DFT results

Compound & Symmetry & Case & Method & Remark & Result \\
\hline
CH$_3$C(CH$_2$)CH$_3$ surface species on a NiAl(100) slab with aluminum termination & - & - & RPBE//rev-vdW-DF2 & the same calculation in rev-vdW-DF2 missed its lab check & adsorption energy (negative if bound) -0.68 eV; formation energy (against CH4(g) and H2(g)) 3.00 eV \\
the gas-phase oxidative addition Ir(CH2CHCH2)(CO)2 + CH3OH → IrH(CH2CHCH2)(CH3O)(CO)2 & - & - & transition-state theory with Eckart tunneling on r2SCAN-D4//ωB97X-D3(BJ) & the same calculation in ωB97M-V missed its lab check on rates; may be far slower at low pressure & log10 of the rate constant in cm³ molecule⁻¹ s⁻¹ (100 °C, high-pressure limit) -30.0; log10 of the rate constant in cm³ molecule⁻¹ s⁻¹ (200 °C, high-pressure limit) -26.9; log10 of the rate constant in cm³ molecule⁻¹ s⁻¹ (300 °C, high-pressure limit) -24.7; log10 of the rate constant in cm³ molecule⁻¹ s⁻¹ (400 °C, high-pressure limit) -23.2 \\
Sr-doped polar orthorhombic Hf$_{0.75}$Zr$_{0.25}$O$_2$ (Pca2₁) with Sr on 3.12% of cation sites and charge-compensating vacancies on 1.56% of O sites & - & zero pressure, single Hf$_{23}$Zr$_8$SrO$_{63}$ SQS realization, uniform (no nucleation or domain walls) switching through the tetragonal phase & HSE06 on r2SCAN+rVV10 geometries & - & calculated band gap (at the transition state) 5.35 eV \\
SiH$_2$Cl$_2$* → SiH$_2$Cl* + Cl* on Si-terminated CoSi$_2$(111) with 3.4 EtCp nm⁻² preadsorbed & - & simulation cell of 1.49 nm² in the surface plane & harmonic transition-state theory on r2SCAN+rVV10//rev-vdW-DF2 & the same calculation in rev-vdW-DF2 missed its lab check on clean surfaces' barriers; the layer has a lower arrangement that the search missed; only an estimate, as no saddle converged & log10 of the forward rate constant in s⁻¹ (200 °C) -7.9; log10 of the forward rate constant in s⁻¹ (300 °C) -4.3; log10 of the forward rate constant in s⁻¹ (400 °C) -1.7; log10 of the reaction probability per collision from the gas (300 °C, if the layer doesn't block it) -16.9 \\
S-site Zr in free-standing 2H-MoS$_2$ single layer & - & - & HSE06 hybrid DFT & not checked against measurements & formation energy when neutral (from hcp Zr and α-S) 2.05 eV \\
an As vacancy near the interface of Al2O3 on As-terminated GaAs(001) & - & 6.5 Å into the GaAs from interface 1, the upper As-terminated (001) face of GaAs against Al2O3, at a site bonded to 4 Ga & HSE06 hybrid DFT & one site in one model & net spin moment (charge state +2) 1 μB; shortest distance across the vacancy, Ga-Ga (charge state +2) 4.19 Å; largest Hirshfeld spin of one atom, on Ga (charge state +2) 0.34 μB \\
the reaction HCOOH* → CHOH* + O* on Mo(110) precovered with 4.5 N(CH3)2 per nm² & - & 1.12 nm² cell & r2SCAN+rVV10//rev-vdW-DF2 & not checked against measurements; the layer rearranges into a higher form than its reference, and a lower one may exist & reaction energy (each species adsorbed separately) -1.61 eV \\
Ta at the W Σ3 (112) symmetric tilt GB with [1-10] tilt axis (bcc) & - & solute concentration at the boundary of 1 atom/0.74 nm² & r2SCAN meta-GGA & only its sign was checked against measurements & Rice-Wang change in the work of separation per solute atom (negative if embrittling) (solute at its most stable site on either fracture surface) -0.14 eV; change in the work of separation per area (solute at its most stable site on either fracture surface) -0.03 J/m² \\
HfZrO4 & Pc & La on Zr's site next to Sr on Hf's site, polar orthorhombic phase, Hf and Zr in alternate (001) planes, charge 0, spin 1/2, about C1 symmetry, nucleus: Zr with 8 O at 2.03 to 2.59 Å, 2.2 Å from the atom with the most spin & DD-PBE0 on HSE06 geometries & the defect's images may have set the spin's place & quadrupole coupling eQVzz/h of ⁹¹Zr 40.7 MHz; net spin on the atom (in its Voronoi cell) -0.017 electrons \\
clean (-111) face of ZrO$_2$ in the monoclinic phase & - & N atom (bonded to 2 C and Zr, and to Zr of the surface; one of 2 alike) of intact adsorbed Zr(NEtMe)4, coverage 0.75 × 10¹⁴ cm⁻² & r2SCAN ΔSCF on r2SCAN+rVV10 geometries & its lab check passed, but had no case like this & core-level N 1s binding energy (from the vacuum level of the adsorbate-free surface, calibrated to one measured line) 402.50 eV \\
RuCp2 adsorbed on Ru(0001) precovered with 10.1 O per nm² & - & simulation cell of 1.59 nm² in the surface plane & RPBE//rev-vdW-DF2 & the same calculation in rev-vdW-DF2 missed its lab check on clean surfaces & adsorption energy (negative if bound) 0.45 eV; change in adsorption energy from the clean surface (positive if weaker) -0.08 eV \\
wurtzite aluminum nitride & - & defect pair of Hf substituting for Al and an Al vacancy ($\mathrm{Hf_{Al}}$–$\mathrm{V_{Al}}$), charge +1, spin 3/2, about Cs symmetry, nucleus: N with 3 Al at 1.87 to 1.89 Å, with the most spin, mean of 2 alike & DD-PBE0 on HSE06 geometries & the ground state is unsure & isotropic ¹⁴N hyperfine coupling a 9.27 MHz; axial ¹⁴N hyperfine coupling b (A∥ = a + 2b) 12.5 MHz; quadrupole coupling eQVzz/h of ¹⁴N 5.58 MHz; net spin on the atom (in its Voronoi cell) 0.835 electrons \\
hafnium orthosilicate (HfSiO$_4$) & I4$_1$/amd, No. 141 & vanadium substituting for Hf, overall spin moment 1 μB when the defect charge is 0, 2 μB when it is -1 & HISS & such values missed their lab check & vertical emission energy if radiative (electron capture at charge 0) 4.16 eV; vertical photoionization energy (electron release from charge -1) 6.78 eV; vertical emission energy if radiative (hole capture at charge -1) 1.43 eV; vertical photoionization energy (hole release from charge 0) 4.05 eV \\
intermediate of the gas-phase addition Ta((CH3)3CN)(N(CH3)2)3 + SiH2Cl2 → Ta(SiH2ClNC(CH3)3)(N(CH3)2)3Cl & - & spin multiplicity 1, containing both the breaking and the forming bonds & r2SCAN-D4//ωB97X-D3(BJ) & not checked against measurements & enthalpy at 298 K relative to the separated reactants -10.7 kJ/mol \\
OH-terminated α-cristobalite SiO$_2$(101) with 4.9 single Si-OH groups per nm² & - & band of the Si-O stretch of OH bonded to Si (the lower in wavenumber of 2 such; 2 modes per cell) at the reacting site after the step O-Ru(C5H5)* + HCOOH → O-Ru(O2CH)* + CpH (earlier: RuCp2 binds at O-H and loses Cp as CpH), lateral cell size 1.6 nm² & GGA-PBEsol & the product may have lower forms & mean length of the stretching bonds 1.639 Å \\
polar orthorhombic ZrO$_2$ with Sn substituting for 6.25% of the cations & - & (111) epitaxial film, +2% biaxial strain, alloy modeled by one Zr$_{30}$Sn$_2$O$_{64}$ SQS, polarization reversal of 32 formula units along the lowest path found without constraints & r2SCAN+rVV10 & the saddle is unconfirmed & volume per cation site (at the transition state) 34.50 Å³; calculated band gap (at the transition state) 4.54 eV \\